First-principles data

When an isolated pair of neutral Si and Cs atoms (lowest electronic state found, classical scattering by the repulsive part of the potential, Cs striking Si at rest, by laboratory energy) is calculated with scalar-relativistic r²SCAN (remark: not checked against measurements), the nuclear stopping cross section (at 573 eV) is 777 eV Å², the nuclear stopping cross section (at 1720 eV) is 1310 eV Å², the nuclear stopping cross section (at 5732 eV) is 2140 eV Å² and the nuclear stopping cross section (at 17197 eV) is 3020 eV Å². We ran r²SCAN+rVV10//rev-vdW-DF2 on the reaction MoOCl4* + B* → MoOCl3* + BCl* on Mo(110) precovered with 23.2 B per nm² (1.12 nm² cell) (remark: the same calculation in rev-vdW-DF2 missed its lab check on clean surfaces' barriers; the barrier may be too high, as the path starts above the reactants' lowest state; DFT didn't follow the whole path) and found that its reverse activation barrier from the separately adsorbed products is 2.89 eV. We ran r²SCAN+rVV10 on PhSH adsorbed on α-cristobalite SiO2(101) with 4.9 single silanols per nm² (coverage 0.61 per nm², intact) and found that its shortest hydrogen bond (O-H···S, from the surface's H to the acceptor) is 2.53 Å. We ran DFT-PBEsol on Al–Gd co-doped polar o-phase ZrO2 (Pca2_1) with Al on 3.12% and Gd on 3.12% of cation sites, compensated by vacancies on 1.56% of O sites (stress-free, one quasi-random Zr30AlGdO63 cell, uniform polarization reversal with the polar and spacer layers swapping roles) (remark: the same calculation in r2SCAN+rVV10 missed its lab check; real films switch at far lower fields) and found that its intrinsic coercive field from the path's steepest slope (forward) is 6.8 MV/cm and its intrinsic coercive field from the path's steepest slope (backward) is 4.2 MV/cm. When O_i in a-In-Ga-Zn-O (In:Ga:Zn = 1:1:2) (at a site where it rests at charge 0 as a peroxide ion, with O bonded to In at 2.17 Å, Zn at 2.25 Å, In at 2.31 Å, and O bonded to Zn at 1.95 Å, In at 2.12 Å, Fermi level at the conduction band minimum, against ½O2) is calculated with DFT-HSE06 (remark: a learned potential made the glass; not checked against measurements, and a related check on crystals missed; one site in one model), the formation energy (charge 0) is 1.06 eV and the formation energy (charge -2) is -1.33 eV. We ran DFT (LDA) on polar Pca2₁ HfO2 containing Ca on 3.12% of cation sites together with compensating O-site vacancies on 1.56% of O sites ((001) film at +1% biaxial strain, one quasi-random Hf31CaO63 cell, single domain, axis 1 the long one and 3 along the polarization as counted from fluorite) (remark: not checked against measurements) and found that its elastic constant C44 is 89 GPa, its elastic constant C55 is 87 GPa and its elastic constant C66 is 122 GPa. We ran DD-r²SCAN on V(Si) in Si-I (net spin 0 μB at charge +2 and 1 μB at charge +1) (remark: may be wrong, to judge by measurements) and found that its mass-weighted displacement ΔQ between the charge states (+2/+1) is 1.77 amu^½ Å and its largest displacement of an atom between the charge states (+2/+1) is 0.14 Å. We ran rev-vdW-DF2 on the dissociation of adsorbed CH2F2 into adsorbed CHF2 and H on Ir(211) (remark: this method missed its lab check) and found that its activation barrier from the adsorbed reactant is 0.35 eV and its energy of the transition state relative to the gas-phase reactant is 0.07 eV. When rearranged NSi2H6⁺ → SiH3NSiH2⁺ + H (gas phase) (parent molecule: disilylaminyl radical) is calculated with ωB97M-V//ωB97X-D3(BJ) (remark: not checked against measurements), the dissociation energy at 0 K is 4.80 eV. When charge-compensated Ga-doped tetragonal Hf0.5Zr0.5O2 (P42/nmc) with Ga on 6.25% of cation sites and vacancies on 1.56% of O sites (clamped to the polar phase's (111) plane at 0% biaxial strain, in its own lowest orientation, one quasi-random Hf15Zr15Ga2O63 cell) is calculated with DFT (LDA) (remark: not checked against measurements; the tetragonal cell is distorted, and is tetragonal only on average), the shortest edge of the pseudocubic cell is 5.008 Å, the middle edge of the pseudocubic cell is 5.018 Å and the longest edge of the pseudocubic cell is 5.114 Å. We ran r²SCAN+rVV10 on AlN, layered hexagonal, buckling suppressed by constraint, cation-site dopants Ca (25%) and Hf (25%) (stress-free, one quasi-random Al24Ca12Hf12N48 cell) (remark: not checked against measurements) and found that its lattice constant a is 3.577 Å and its lattice constant c is 4.485 Å. We ran ωB97X-D3(BJ) on the reactant complex of the gas-phase reaction HfCl4 + Si(NH2)(OSiH3)3 → Hf(NH2)Cl3 + SiCl(OSiH3)3 (singlet; second reactant: a molecular model of an amino group on oxide; surface modeled: silicon oxynitride) and found that its Hf-Cl distance (bond that the reaction breaks) is 2.42 Å, its Hf-Cl Mayer bond order (bond that the reaction breaks) is 0.94, its Si-N distance (bond that the reaction breaks) is 1.75 Å, its Si-N Mayer bond order (bond that the reaction breaks) is 1.09, its Hf-N distance (bond that the reaction forms) is 2.37 Å and its Hf-N Mayer bond order (bond that the reaction forms) is 0.45.